Calculated properties

formula & symmetry & system & functional & remark & E_mig [eV] & pressure derivative of the migration barrier, dE_m/dP [Å3] & dE_m/dε for in-plane biaxial strain, (001) plane (ε > 0 in tension) [meV/%] & dE_m/dε (uniaxial stress ∥ [100], tensile ε > 0) [meV/%] \\
\hline
MnP-type NiSi & Pnma & H migration by the interstitial mechanism, path: the lowest for long-range travel along one line & RPBE & not checked against measurements & 0.28 & 1.8 & 17 & 18 \\